Simulation summary

| crystal | symmetry | system | method | remark | result |
|---|---|---|---|---|---|
| Ga$_{6}$N$_{3}$AsP$_{2}$ | No. 157 | - | PET-OMat-S (machine-learned potential) | without LO-TO splitting | highest Γ-point phonon frequency 541 cm⁻¹ |
| WTiO$_{4}$ | No. 65 | - | LDA | - | K$_{0}$ 275 GPa |
| HfSSe | - | 2D sheet, +0.5% equibiaxial in-plane strain | PBEsol | doubtful | E$_{vac}$ − E$_{CBM}$ 5.01 eV |
| Pb3HfSn2S9 | Cmmm | - | revTPSS | doubtful | mean density of states in a window of roughly ±0.4 eV centred on E$_{F}$ 0.233 states/eV per atom |